We ran r²SCAN+rVV10 on SnGeTe$_{3}$ (space group P$\bar{3}$1m) and found that its ρ$_{calc}$ is 5.982 g/cm3, its avg. NN distance r$_{NN}$ is 2.656 Å, its unit cell dimension a is 7.163 Å, its unit-cell parameter c is 7.173 Å and its mean Ge–neighbor distance (4 nearest neighbors) is 2.547 Å.